We ran r2SCANh on Fr2NaGaClF5 [I4mm] (remark: doubtful: it includes the strain energy of another functional's geometry) and found that its mixing energy relative to Fr2NaGaF6 and Fr2NaGaCl6 in the Fm-3m structure is 51.80 meV/atom.